Calculated properties

Mn migration by the interstitial mechanism in bixbyite In2O3 [Ia-3] (path: the lowest for long-range travel, charge +3) was studied in DFT-HSE06 (remark: depends on the cell's size; a rival form or path lies close; not checked against measurements), where its migration volume (positive if pressure raises the barrier) equals 5.1 Å³.

V_{Cu}-mediated Si_{Cu} diffusion in copper (path: the lowest for long-range travel) was studied in DFT-PBEsol (remark: a rival form or path lies close; this method missed its lab check), where its migration volume (positive if pressure raises the barrier) equals 1.8 Å³, its slope of the migration barrier with tensile biaxial strain in the (111) plane (minimum over orientations) equals -33 meV/%, its slope of the migration barrier with tensile biaxial strain in the (111) plane (maximum over orientations) equals -14 meV/%, its slope of the migration barrier with tensile strain under uniaxial stress along [100] (minimum over orientations) equals -55 meV/% and its slope of the migration barrier with tensile strain under uniaxial stress along [100] (maximum over orientations) equals 23 meV/%.

Si migration by the vacancy mechanism in rutile SnO2 [P42/mnm] (path: the lowest for long-range travel along one line, on Sn's site, paired with a vacancy of Sn, charge -4) was studied in DFT-HSE06 (remark: a rival form or path lies close; not checked against measurements), where its migration volume (positive if pressure raises the barrier) equals 4.0 Å³, its slope of the migration barrier with tensile biaxial strain in the (001) plane equals -226 meV/%, its slope of the migration barrier with tensile strain under uniaxial stress along [100] (minimum over orientations) equals -52 meV/% and its slope of the migration barrier with tensile strain under uniaxial stress along [100] (maximum over orientations) equals -43 meV/%.

V_{N}-mediated O_{N} diffusion in rock-salt zirconium nitride (path: the lowest for long-range travel) was studied in RPBE (remark: a rival form or path lies close; not checked against measurements), where its migration volume (positive if pressure raises the barrier) equals 7.8 Å³, its slope of the migration barrier with tensile biaxial strain in the (001) plane (minimum over orientations) equals -277 meV/%, its slope of the migration barrier with tensile biaxial strain in the (001) plane (maximum over orientations) equals -130 meV/%, its slope of the migration barrier with tensile strain under uniaxial stress along [100] (minimum over orientations) equals -115 meV/% and its slope of the migration barrier with tensile strain under uniaxial stress along [100] (maximum over orientations) equals 6 meV/%.

V_{Al}-mediated Ge_{Al} diffusion in aluminum (path: the lowest for long-range travel) was studied in RPBE (remark: the same calculation in PBEsol missed its lab check), where its migration volume (positive if pressure raises the barrier) equals 3.6 Å³, its slope of the migration barrier with tensile biaxial strain in the (111) plane (minimum over orientations) equals -23 meV/%, its slope of the migration barrier with tensile biaxial strain in the (111) plane (maximum over orientations) equals -7 meV/%, its slope of the migration barrier with tensile strain under uniaxial stress along [100] (minimum over orientations) equals -35 meV/% and its slope of the migration barrier with tensile strain under uniaxial stress along [100] (maximum over orientations) equals 10 meV/%.

Ag migration by the interstitial mechanism in CuAu-I ordered InGaAs2 [P-4m2] (an ordered alloy, path: the lowest for long-range travel, charge +1) was studied in DFT-PBEsol (remark: a rival form or path lies close; not checked against measurements), where its migration volume (positive if pressure raises the barrier) equals 3.4 Å³, its slope of the migration barrier with tensile biaxial strain in the (001) plane equals -10 meV/%, its slope of the migration barrier with tensile strain under uniaxial stress along [100] of the tetragonal cell (minimum over orientations) equals -22 meV/% and its slope of the migration barrier with tensile strain under uniaxial stress along [100] of the tetragonal cell (maximum over orientations) equals 12 meV/%.

Within DFT-PBEsol, V_{N}-mediated S_{N} diffusion in titanium nitride (path: the lowest for long-range travel) (remark: a rival form or path lies close; not checked against measurements) is found to have a migration volume (positive if pressure raises the barrier) of 2.9 Å³, a slope of the migration barrier with tensile biaxial strain in the (001) plane (minimum over orientations) of -336 meV/%, a slope of the migration barrier with tensile biaxial strain in the (001) plane (maximum over orientations) of 39 meV/%, a slope of the migration barrier with tensile strain under uniaxial stress along [100] (minimum over orientations) of -140 meV/% and a slope of the migration barrier with tensile strain under uniaxial stress along [100] (maximum over orientations) of 172 meV/%.

Within DFT-r2SCAN, V_{In}-mediated Ti_{In} diffusion in indium phosphide (path: the lowest for long-range travel, charge -2) (remark: this method missed its lab check) is found to have a migration volume (positive if pressure raises the barrier) of 1.4 Å³, a slope of the migration barrier with tensile biaxial strain in the (001) plane (minimum over orientations) of -46 meV/%, a slope of the migration barrier with tensile biaxial strain in the (001) plane (maximum over orientations) of 62 meV/%, a slope of the migration barrier with tensile strain under uniaxial stress along [110] (minimum over orientations) of -30 meV/% and a slope of the migration barrier with tensile strain under uniaxial stress along [110] (maximum over orientations) of 43 meV/%.

Interstitial tin diffusion in hafnium oxide [Pca21] (path: the lowest for long-range travel along one line, charge 0) was studied in DFT-HSE06 (remark: a rival form or path lies close; not checked against measurements), where its migration volume (positive if pressure raises the barrier) equals -1.3 Å³, its slope of the migration barrier with tensile biaxial strain in the (001) plane equals 18 meV/% and its slope of the migration barrier with tensile strain under uniaxial stress along [100] equals -7 meV/%.

Within RPBE, interstitial carbon diffusion in platinum (path: the lowest for long-range travel) (remark: the same calculation in PBEsol missed its lab check) is found to have a migration volume (positive if pressure raises the barrier) of 0.1 Å³, a slope of the migration barrier with tensile biaxial strain in the (111) plane (minimum over orientations) of -129 meV/%, a slope of the migration barrier with tensile biaxial strain in the (111) plane (maximum over orientations) of 41 meV/% and a slope of the migration barrier with tensile strain under uniaxial stress along [100] of 0 meV/%.

V_{Ni}-mediated Mn_{Ni} diffusion in B31 nickel monosilicide (path: the lowest for long-range travel) was studied in DFT-PBEsol (remark: a rival form or path lies close; not checked against measurements), where its migration volume (positive if pressure raises the barrier) equals 3.4 Å³, its slope of the migration barrier with tensile biaxial strain in the (001) plane equals -11 meV/% and its slope of the migration barrier with tensile strain under uniaxial stress along [100] equals 41 meV/%.

Within DFT-HSE06, P migration by the interstitial mechanism in 4H-SiC [P63mc] (path: the lowest for long-range travel within one plane, charge +3) (remark: a rival form or path lies close; not checked against measurements) is found to have a migration volume (positive if pressure raises the barrier) of -11.3 Å³, a slope of the migration barrier with tensile biaxial strain in the (001) plane of 280 meV/%, a slope of the migration barrier with tensile strain under uniaxial stress along [100] (minimum over orientations) of 89 meV/% and a slope of the migration barrier with tensile strain under uniaxial stress along [100] (maximum over orientations) of 150 meV/%.